Computed values

Crystal; Space group; Case; Method; Remark; Result
cobalt silicide (CoSi2); Fm-3m; fluorite phase, relaxed tensile test along [111], constant confining pressure of 4 GPa, σ and ε referenced to the hydrostatically compressed crystal; DFT (r2SCAN); "the structure may change to another form before the highest stress; past the first instability in r2SCAN"; "d(Si–Si) (most elongated Si–Si bond, tensile strain ε = 25%) 3.108 Å; d(Si–Si) (most elongated Si–Si bond, tensile strain ε = 27.5%) 3.149 Å; d(Si–Si) (most elongated Si–Si bond, tensile strain ε = 30%) 3.192 Å; d(Si–Si) (most elongated Si–Si bond, tensile strain ε = 32.5%) 3.237 Å; d(Si–Si) (most elongated Si–Si bond, tensile strain ε = 35%) 3.280 Å; d(Si–Si) (most elongated Si–Si bond, tensile strain ε = 37.5%) 3.310 Å"
initially bare Cu(111), after adsorbing 6.1 H per nm²; -; removal of one surface atom as CuH(g), 0.66 nm² cell; rev-vdW-DF2//r²SCAN+rVV10; "not checked against measurements; an upper bound"; E_removal (easiest site found, any ligands from the surface) 3.80 eV
gas-phase reaction InCl2(NEtMe) → InHCl2 + MeN=CHMe; -; -; transition-state theory on ωB97M(2)//PBE0-D3(BJ); not checked against measurements; "log10 of the HPL rate constant k∞ in s⁻¹ at 200 °C -3.7; log10 of the HPL rate constant k∞ in s⁻¹ at 300 °C -0.7; log10 of the HPL rate constant k∞ in s⁻¹ at 400 °C 1.4"
reaction TiCpCl3(g) + 21/2 SiH2Cl2(g) → TiSi2(s) + CpH(g) + 7 SiHCl3(g) + 3/2 SiCl2(g) + 13/2 H2(g); -; -; ωB97M-V with measured sublimation enthalpies and rev-vdW-DF2's formation energy of the solid; this method missed its lab check; ΔH_rxn(298 K) 1.44 eV
gaseous Ga(NCO); -; name: (isocyanato)gallium; CCSD(T)//ωB97X-D3(BJ); not checked against measurements; "vertical ionization potential 10.46 eV; adiabatic ionization energy 9.87 eV; E(neutral) − E(anion) with both at the neutral equilibrium geometry 0.23 eV; EA_adiab 0.35 eV; vertical detachment energy of the anion 0.46 eV"
interstitial O in amorphous In-Ga-Zn-O with an In:Ga:Zn atomic ratio of 1:2:1; -; at a site where it rests at charge 0 as a peroxide ion, with O bonded to Ga at 1.87 Å, Zn at 2.22 Å, and O bonded to Zn at 1.96 Å, In at 2.15 Å, Fermi level at the conduction band minimum, against ½O2; DD-PBE0; "a learned potential made the glass; not checked against measurements, and a related check on crystals missed; one site in one model"; "charged-state formation energy (q = 0) 1.19 eV; charged-state formation energy (q = -2) -1.75 eV"
beta-Si3N4; P63/m; vacancy of Si next to interstitial O, in its lowest form at each charge; DD-r²SCAN; "the supercell may bias an open shell's anisotropy; not checked against measurements"; "dE_f/dε_∥ ((001) biaxial strain, tension positive, charge state -3, EF = E_VBM) -142 meV/%; strain sensitivity of the defect formation energy under [100] uniaxial tensile stress, signed minimum over orientations (q = -3, Fermi level at VBM) -77 meV/%; maximum strain derivative of the defect formation energy over orientations, uniaxial tension along [100], charge state -3, Fermi level at the VBM 1 meV/%"
gas-phase addition of HCHO to MoO2Cl2 to form Mo(HCOO)(OH)Cl2; -; -; ωB97X-D3(BJ); -; "relative entropy ΔS of the singlet TS in step 1 of 2 at 298 K and 1 bar (separated reactants as zero) -165.9 J/(mol K); ΔZPVE (TS minus isolated reactants, singlet PES, step 1 of 2) 8.7 kJ/mol"
amorphous Al2O3 with 7.2 OH per nm²; -; "reaction [C4H4N]* + MoO2Cl2 → Cl* + [C4H4N]MoO2Cl at a full inhibitor layer of pyrrole (bound by pyrrole + OH* → C4H4N* + H2O; 2.7 per nm²), 1.11 nm² cell, gas at 10 Pa"; transition-state theory on r²SCAN+rVV10; "not checked against measurements; one patch of a glass that a learned potential made; the slab has a lower form; with estimated vibrations"; "log10 of the net rate per site in s⁻¹ at 250 °C, ignoring competing reactions -3.9; log10 of the net rate per site in s⁻¹ at 400 °C, ignoring competing reactions -3.3; log10 of the net rate per site in s⁻¹ at 550 °C, ignoring competing reactions -2.9"
an N dangling bond (backed by three Ga) near the interface of Si3N4 on the polar faces of GaN; -; 1.0 Å into the GaN from interface 2, the N face, (000-1), of GaN against Si3N4, total charge +1, reaction: N-H + H on an anion → bare N + H2; DFT (r2SCAN); "one path at one site in one model; the bonds that change differ from those named; a doubtful saddle; no saddle lies above both ends; more than one step, with one saddle converged; a lower spin state wasn't relaxed; not checked against measurements"; E_saddle w.r.t. isolated dangling bond (q = 0) + H2(g) + hole at the GaN VB edge -0.35 eV
gas-phase dissociative ionization e⁻ + Zn(OMe) → Zn + OCH3⁺ (rearranged) + 2 e⁻; -; -; B2GP-PLYP-D3(BJ)//ωB97X-D3(BJ); not checked against measurements; thermochemical threshold Eth(0 K) 8.37 eV
the reaction Rh(CH2CHCH2)(CO)2(g) + 5/2 chd(g) → Rh(s) + 5/2 C6H6(g) + CH3CHCH2(g) + 2 CO(g) + 2 H2(g); -; chd: 1,3-cyclohexadiene; CCSD(T) with measured sublimation enthalpies; -; ΔH_rxn(298 K) -0.61 eV
monoclinic (P21/c) Hf0.5Zr0.5O2 with Ca on 3.12% of the cation sites and compensating vacancies on 1.56% of the O sites; -; clamped to the polar phase's (001) plane at -3% biaxial strain, in its own lowest orientation, one quasi-random Zr16Hf15CaO63 cell; r²SCAN+rVV10; -; "Ca effective coordination number 5.7; mean bond length of calcium atoms 2.243 Å; Hf effective coordination number 6.5; mean bond length of hafnium atoms 2.098 Å; Zr effective coordination number 6.5; mean bond length of zirconium atoms 2.110 Å"
amorphous mixed oxide of indium, gallium and zinc in the atomic proportions 1:1:2; -; "Ga atom (bonded to 4 O; 2.60 Å from the defect) at interstitial H (charge -1; as a hydroxyl; nearest metals Zn at 2.6 Å, Zn at 2.6 Å, Ga at 2.6 Å, Ga at 2.6 Å and In at 2.9 Å)"; LAK on r²SCAN geometries; "such values missed their lab check; a learned potential made the glass; metals trap two of the electrons, and in HSE06 such forms are almost never as stable as charge +1; includes a lasting rearrangement of the glass"; C_Q(⁷¹Ga) 19.6 MHz
gaseous MnBr; -; -; ωB97M(2)//PBE0-D3(BJ); -; energy of the broken-symmetry quintet relative to the septet 52.2 kJ/mol
diamond (C); -; substitutional Te impurity, charge state -1, 1 unpaired electron, off-center Te, free-carrier scattering neglected, defect concentration 1×10²⁰ cm⁻³; r²SCAN + T-matrix and Boltzmann transport; "this method missed its lab check on dopants that give free carriers; leaves out scattering by the defect's spin or reorientation"; "lattice thermal conductivity (T = 300 K, boundary mean free path Λb = 20 nm) 53.8 W m⁻¹ K⁻¹; lattice thermal conductivity (T = 300 K, boundary mean free path Λb = 100 nm) 118 W m⁻¹ K⁻¹; lattice thermal conductivity (T = 300 K, boundary mean free path Λb = 1000 nm) 180 W m⁻¹ K⁻¹"
an isolated pair of neutral Se and Xe atoms; -; lowest electronic state found, positive if the Xe end is positive; scalar-relativistic r²SCAN; -; "dipole moment μ at an interatomic distance of 1.3 Å 0.99 D; dipole moment μ at an interatomic distance of 1.4 Å 1.26 D; dipole moment μ at an interatomic distance of 1.5 Å 1.59 D; dipole moment μ at an interatomic distance of 1.6 Å 1.94 D; dipole moment μ at an interatomic distance of 1.8 Å 2.60 D; dipole moment μ at an interatomic distance of 2 Å 3.12 D"
product complex for the gas-phase ligand-exchange reaction ZrF4 + AlCl3 → ZrClF3 + AlCl2F; -; spin multiplicity 1; ωB97M-V//ωB97X-D3(BJ); not checked against measurements; H − H(separated reactants) at 298 K -146.8 kJ/mol
amorphous In-Ga-Zn oxide (In:Ga:Zn = 2:1:1); -; "Zn atom (bonded to 4 O; 3.98 Å from the defect) at an O vacancy (charge +2; the missing O was bonded to 1 In, 1 Ga and 2 Zn; nearest metals Zn at 1.9 Å, In at 2.4 Å, Zn at 2.8 Å, Ga at 2.8 Å and Ga at 3.6 Å)"; LAK on r²SCAN geometries; "such values missed their lab check; a learned potential made the glass; includes a lasting rearrangement of the glass"; ⁶⁷Zn quadrupolar coupling constant C_Q 13.1 MHz
dissociation step *CHCN → *CH + *CN on the (111) facet of Ni; -; -; r²SCAN+rVV10//rev-vdW-DF2; the same calculation in rev-vdW-DF2 missed its lab check; ETS − EIS, with the adsorbed reactant as initial state 0.77 eV
a-In-Ga-O (cation ratio In:Ga = 1:2); -; "Ga atom (bonded to 4 O; to 5 O without the defect; 1.75 Å from the defect) at an O vacancy (charge 0; the missing O was bonded to 2 In and 2 Ga; nearest metals Ga at 1.8 Å, In at 1.8 Å, Ga at 2.2 Å, In at 2.8 Å and Ga at 3.5 Å)"; DFT (r2SCAN); "not checked against measurements; a learned potential made the glass; includes a lasting rearrangement of the glass; with the core hole its sign may differ"; "Ga 1s binding energy shift in the initial-state approximation, relative to the Ga mean in the pristine film 0.16 eV; defect-induced initial-state shift in the Ga 1s binding energy of the same atom 0.03 eV"
I* + NH3* → HI* + NH2* on Si-terminated TaSi2(10-12); -; -; rev-vdW-DF2; "this method missed its lab check; the surface itself rearranges"; E_act vs. separately adsorbed reactants 1.56 eV
breaking of the silicon-silicon bond in SiH2(OH)-SiH3 (a molecular model of silicon) by the HF2⁻ ion in water; -; associative pathway, 3 additional explicit waters, etchant concentration 1 mol/L; PBE0-D3(BJ)/SMD//B3LYP-D4; this method missed its lab check; relative free energy of the product complex (PC) at 25 °C, with the sum of the isolated reactants set to zero -81.3 kJ/mol
Ga2S3 monolayer (α-In2Se3 prototype); -; -4% in-plane biaxial strain, relaxed starting from a polar phase, metal coordination number 4 in the lower sublayer and 6 in the upper; DFT (r2SCAN); not checked against measurements; "valence band edge referenced to the upper vacuum level -6.837 eV; CB edge position vs. top vacuum level -4.830 eV"
amorphous SiO2 with 4.1 Si-CH3 per nm²; -; Hf atom (bonded to 4 F, and to 2 O of the surface) of intact adsorbed HfF4, coverage 0.69 per nm²; HSE06 ΔSCF on r²SCAN+rVV10 geometries; "its lab check passed, but had no case like this; one small patch, and a learned potential made the glass; its calibration, in a metal, may not carry over; less sure for a transition metal in a compound"; Hf 4f7/2 XPS binding energy referred to the vacuum level of the surface before adsorption and calibrated to a single measured peak 22.42 eV
gaseous SeH(OiPr); -; name: hydrido(isopropoxo)selenium; ωB97X-D3(BJ); -; vibrational zero-point energy 2.904 eV
Pca2₁ HfO2 with 6.25% Ce on the cation sites; -; 0% biaxially strained (001) film, disorder represented by a single Hf30Ce2O64 SQS, concerted polarization flip along the tetragonal pathway; r²SCAN+rVV10; -; "anion switching displacement relative to the cations (mean) 0.558 Å; effective charge per anion over the polarisation reversal path -1.94 e"
the gas-phase reaction SiCl(CH3)3 + Si(NH2)(OSiH3)3 → Si(CH3)3(NH2) + SiCl(OSiH3)3; -; "second reactant: a molecular model of an amino group on oxide; surface modeled: silicon oxynitride"; ωB97X-D3(BJ); -; "relative entropy ΔS of the singlet TS in step 2 of 2 at 298 K and 1 bar (separated reactants as zero) -232.8 J/(mol K); ΔZPVE (TS minus isolated reactants, singlet PES, step 2 of 2) 14.2 kJ/mol"
gaseous SiH2(NCMe); -; name: (acetonitrile)dihydridosilicon; binary-encounter-Bethe (BEB) theory on Hartree-Fock orbitals with an ωB97M-V threshold; not checked against measurements; "Maxwellian electron-impact ionization rate coefficient at Te = 2 eV 1.3e-15 m³/s; Maxwellian electron-impact ionization rate coefficient at Te = 3 eV 6.2e-15 m³/s; Maxwellian electron-impact ionization rate coefficient at Te = 5 eV 2.6e-14 m³/s; Maxwellian electron-impact ionization rate coefficient at Te = 10 eV 9.8e-14 m³/s"
(001) silicon with Al2O3 over an interlayer of SiO2; -; model's 2 Si atoms bonded to three Si and one O in the Si in a stack; PBEsol on HSE06 geometries; "atoms' shifts narrowly missed their lab check; one small model of the interface; the frozen core made Si's shifts 12% too large in test molecules"; "mean initial-state Si 2p core-level shift (CLS), referenced to the average BE inside the Si 0.53 eV; initial-state Si 2p XPS shift (minimum, referenced to the average peak position inside the Si) 0.44 eV; highest initial-state silicon 2p binding energy minus the corresponding mean inside the Si 0.62 eV"
amorphous mixed oxide of indium, gallium and zinc in the atomic proportions 1:3:6; -; Ga atom (bonded to 4 O at 1.86 to 1.88 Å), non-defective cell, melt-quench realization 4; DFT (r2SCAN); "such values missed their lab check; a learned potential made the glass"; "C_Q(⁷¹Ga) -8.4 MHz; electric-field-gradient (EFG) asymmetry η 0.52"
ordered Hf0.5Zr0.5O2; Pc; Fe atom occupying a Hf lattice site, polar orthorhombic phase, Hf and Zr in alternate (001) planes, charge +2, spin 2, about C1 symmetry, nucleus: Zr with 7 O at 2.01 to 2.35 Å, 3.28 Å from the atom with the most spin; r²SCAN on HSE06 geometries; "a lower, rearranged state exists; the ground state is unsure"; Voronoi spin population of the atom 0.005 electrons